Relaxed structures from a DFT study of C on O's site next to Mg on Zr's site in ZrO2 (P21/c); at a 3-fold site of O

They can include metastable forms, forms that only their symmetry keeps from distorting, and reference structures, such as a clean host or a free molecule. Many lattices were held, and may come from another functional. Learned potentials proposed many of the starting structures, and made any amorphous part.

A supercell with the defect (1 C, 1 Mg, 47 O and 23 Zr atoms, net moment 2 μB), relaxed in r2SCAN:
72
Lattice="-6.0151 5.2249 5.2704 -6.0151 -5.2249 5.2704 3.43 0 10.5114" pbc="T T T"
O -3.418 0.973 3.382
Zr -1.797 -0.225 3.741
Zr -4.674 -2.855 4.146
Zr -4.703 2.391 4.15
O -3.028 -1.694 4.489
O -1.107 1.294 5.121
O -5.775 -1.274 5.401
O -0.76 -1.27 5.416
O -5.787 3.942 5.443
O -3.875 -3.616 6.013
O -3.877 1.663 6.005
Zr -2.251 -2.396 6.396
Zr -2.212 2.86 6.372
Zr -0.034 0.264 6.719
Zr -5.108 0.246 6.798
O -3.44 -0.928 7.147
O -1.527 1.347 7.748
O -6.659 -3.889 7.775
O -6.687 1.339 7.788
O -6.226 -1.324 8.026
O -1.053 -1.331 8.014
O -6.22 3.889 8.084
O -4.261 -4.207 8.631
O 0.847 0.804 8.582
O -9.498 0.914 8.641
O -4.279 1.038 8.656
Zr -7.806 -0.217 8.998
Zr -2.614 -0.208 9.018
Zr 2.591 -0.195 9.043
Zr -5.526 -2.809 9.415
Zr -5.575 2.376 9.494
O -9.049 -1.623 9.821
O -3.847 -1.648 9.762
O -1.911 1.238 10.384
O -7.125 1.294 10.396
C -4.18 4.228 10.516
O -1.473 -1.292 10.642
O -6.665 -1.244 10.642
O -4.804 -3.463 11.323
O -4.738 1.699 11.262
O 0.43 1.662 11.252
Zr -3.053 -2.39 11.632
Mg -2.912 2.562 11.666
O -4.202 4.272 11.835
Zr -5.913 0.248 12.033
Zr -0.815 0.225 12.037
Zr -11.123 0.202 12.125
O -4.233 -0.891 12.364
O 0.891 -0.925 12.356
O -9.524 -1.083 12.62
O -2.427 -3.919 13.019
O -7.531 1.333 13.05
O -2.338 1.277 13.081
O -1.905 -1.378 13.265
O -7.053 -1.346 13.251
O -1.969 3.907 13.304
O -5.196 0.882 13.95
Zr -8.561 -0.183 14.282
Zr -3.463 -0.216 14.252
Zr -6.386 -2.847 14.669
Zr -6.375 2.399 14.686
O -4.649 3.493 14.922
O -4.66 -1.754 14.967
O -2.809 -3.977 15.668
O -7.968 1.286 15.686
O -2.821 1.273 15.678
O -7.506 -1.312 15.832
O -5.629 1.682 16.564
Zr -3.919 -2.393 16.881
Zr -3.936 2.81 16.9
Zr -6.888 0.154 17.286
O -5.164 -0.957 17.634

A supercell with the defect (1 C, 1 Mg, 47 O and 23 Zr atoms, net moment 2 μB), relaxed in HSE06:
72
Lattice="-6.0151 5.2249 5.2704 -6.0151 -5.2249 5.2704 3.43 0 10.5114" pbc="T T T"
O -3.412 0.979 3.371
Zr -1.799 -0.227 3.74
Zr -4.697 2.389 4.149
Zr -4.667 -2.852 4.152
O -3.034 -1.682 4.504
O -1.096 1.292 5.118
O -5.789 -1.27 5.409
O -0.767 -1.269 5.421
O -5.797 3.948 5.455
O -3.872 -3.614 6.006
O -3.874 1.657 5.996
Zr -2.251 -2.394 6.394
Zr -2.218 2.858 6.372
Zr -0.031 0.268 6.718
Zr -5.104 0.246 6.8
O -3.445 -0.936 7.159
O -1.514 1.349 7.744
O -6.649 -3.889 7.772
O -6.679 1.334 7.782
O -6.238 -1.325 8.033
O -1.063 -1.331 8.021
O -6.231 3.886 8.087
O -4.258 -4.2 8.623
O 0.859 0.805 8.569
O -9.493 0.925 8.633
O -4.278 1.039 8.644
Zr -7.815 -0.224 8.998
Zr -2.619 -0.213 9.015
Zr 2.596 -0.188 9.061
Zr -5.522 -2.81 9.418
Zr -5.584 2.363 9.489
O -9.053 -1.622 9.83
O -3.853 -1.639 9.777
O -1.892 1.228 10.374
O -7.127 1.29 10.391
C -4.185 4.206 10.49
O -6.679 -1.248 10.649
O -1.485 -1.296 10.651
O -4.745 1.671 11.241
O 0.439 1.651 11.241
O -4.8 -3.47 11.31
Zr -3.058 -2.389 11.636
Mg -2.92 2.543 11.654
O -4.217 4.26 11.797
Zr -5.916 0.241 12.037
Zr -0.807 0.222 12.038
Zr -11.115 0.207 12.131
O -4.243 -0.905 12.383
O 0.884 -0.938 12.372
O -9.515 -1.07 12.615
O -2.417 -3.918 13.021
O -7.521 1.334 13.047
O -2.325 1.272 13.077
O -1.919 -1.378 13.274
O -7.065 -1.346 13.257
O -1.979 3.917 13.323
O -5.188 0.897 13.935
Zr -8.557 -0.178 14.279
Zr -3.469 -0.215 14.25
Zr -6.379 -2.846 14.675
Zr -6.369 2.399 14.692
O -4.654 3.506 14.94
O -4.665 -1.744 14.984
O -2.796 -3.97 15.669
O -7.959 1.286 15.685
O -2.809 1.277 15.672
O -7.501 -1.304 15.83
O -5.621 1.672 16.552
Zr -3.923 -2.389 16.884
Zr -3.937 2.81 16.9
Zr -6.887 0.157 17.292
O -5.174 -0.968 17.651

A supercell with the defect (1 C, 1 Mg, 47 O and 23 Zr atoms, net moment 2 μB), relaxed in PBEsol:
72
Lattice="-6.0151 5.2249 5.2704 -6.0151 -5.2249 5.2704 3.43 0 10.5114" pbc="T T T"
O -3.417 0.966 3.385
Zr -1.793 -0.23 3.738
Zr -4.674 -2.861 4.149
Zr -4.704 2.383 4.153
O -3.028 -1.697 4.49
O -1.11 1.295 5.119
O -5.778 -1.271 5.402
O -0.76 -1.269 5.41
O -5.788 3.946 5.445
O -3.878 -3.606 6.017
O -3.879 1.67 6.01
Zr -2.25 -2.39 6.395
Zr -2.209 2.868 6.372
Zr -0.04 0.27 6.712
Zr -5.109 0.253 6.802
O -3.442 -0.926 7.146
O -1.527 1.347 7.747
O -6.66 -3.887 7.777
O -6.687 1.339 7.787
O -6.23 -1.326 8.027
O -1.055 -1.333 8.013
O -6.221 3.886 8.077
O -4.265 -4.213 8.635
O 0.851 0.801 8.578
O -9.499 0.91 8.643
O -4.28 1.029 8.658
Zr -7.804 -0.225 8.998
Zr -2.609 -0.221 9.015
Zr 2.597 -0.195 9.055
Zr -5.528 -2.816 9.419
Zr -5.583 2.368 9.489
O -3.846 -1.654 9.762
O -9.046 -1.632 9.815
O -1.898 1.225 10.38
O -7.129 1.29 10.397
C -4.19 4.236 10.502
O -1.474 -1.296 10.643
O -6.668 -1.243 10.644
O -4.804 -3.46 11.323
O -4.743 1.7 11.257
O 0.432 1.664 11.254
Zr -3.051 -2.385 11.633
Mg -2.903 2.558 11.658
O -4.21 4.275 11.813
Zr -0.811 0.225 12.039
Zr -5.915 0.254 12.036
Zr -11.126 0.211 12.128
O -4.234 -0.89 12.366
O 0.889 -0.927 12.36
O -9.517 -1.067 12.606
O -2.428 -3.92 13.024
O -7.527 1.334 13.054
O -2.331 1.27 13.085
O -7.053 -1.351 13.252
O -1.907 -1.383 13.266
O -1.976 3.908 13.311
O -5.188 0.885 13.948
Zr -8.558 -0.189 14.28
Zr -3.458 -0.225 14.253
Zr -6.383 -2.859 14.665
Zr -6.376 2.392 14.69
O -4.652 3.495 14.93
O -4.661 -1.756 14.969
O -2.806 -3.976 15.675
O -7.967 1.283 15.69
O -2.819 1.272 15.679
O -7.509 -1.31 15.831
O -5.628 1.681 16.565
Zr -3.919 -2.383 16.883
Zr -3.932 2.815 16.897
Zr -6.892 0.162 17.289
O -5.168 -0.954 17.635

A supercell with the defect (1 C, 1 Mg, 47 O and 23 Zr atoms, net moment 2 μB), relaxed in RPBE:
72
Lattice="-6.0151 5.2249 5.2704 -6.0151 -5.2249 5.2704 3.43 0 10.5114" pbc="T T T"
O -3.416 0.978 3.384
Zr -1.798 -0.228 3.741
Zr -4.678 -2.861 4.147
Zr -4.706 2.388 4.149
O -3.031 -1.695 4.482
O -1.12 1.299 5.119
O -5.767 -1.275 5.402
O -0.756 -1.266 5.413
O -5.778 3.941 5.444
O -3.867 -3.628 6.015
O -3.873 1.658 6.007
Zr -2.249 -2.397 6.397
Zr -2.211 2.865 6.372
Zr -0.042 0.269 6.717
Zr -5.109 0.25 6.799
O -3.443 -0.933 7.143
O -1.539 1.346 7.749
O -6.665 -3.887 7.777
O -6.691 1.341 7.788
O -6.22 -1.324 8.027
O -1.042 -1.334 8.01
O -6.216 3.89 8.083
O -4.26 -4.209 8.639
O 0.841 0.794 8.593
O -9.499 0.914 8.643
O -4.271 1.043 8.665
Zr -7.801 -0.217 9
Zr -2.61 -0.215 9.019
Zr 2.592 -0.199 9.05
Zr -5.53 -2.813 9.416
Zr -5.56 2.385 9.496
O -3.848 -1.65 9.755
O -9.055 -1.614 9.82
O -1.92 1.237 10.385
O -7.124 1.297 10.395
C -4.187 4.232 10.504
O -1.463 -1.293 10.638
O -6.66 -1.239 10.642
O -4.814 -3.45 11.34
O -4.736 1.717 11.281
O 0.428 1.667 11.259
Zr -3.051 -2.386 11.634
Mg -2.899 2.577 11.666
O -4.198 4.285 11.823
Zr -0.818 0.229 12.035
Zr -5.912 0.257 12.03
Zr -11.125 0.202 12.128
O -4.225 -0.877 12.349
O 0.893 -0.919 12.343
O -9.536 -1.104 12.633
O -2.44 -3.919 13.024
O -7.539 1.33 13.05
O -2.346 1.278 13.083
O -7.044 -1.35 13.248
O -1.895 -1.38 13.262
O -1.972 3.902 13.297
O -5.201 0.869 13.964
Zr -8.562 -0.197 14.284
Zr -3.46 -0.219 14.253
Zr -6.384 -2.855 14.664
Zr -6.377 2.393 14.683
O -4.642 3.479 14.905
O -4.652 -1.766 14.952
O -2.816 -3.98 15.677
O -7.979 1.283 15.689
O -2.828 1.27 15.68
O -7.507 -1.317 15.834
O -5.633 1.686 16.573
Zr -3.919 -2.388 16.883
Zr -3.934 2.811 16.903
Zr -6.893 0.16 17.285
O -5.165 -0.953 17.625
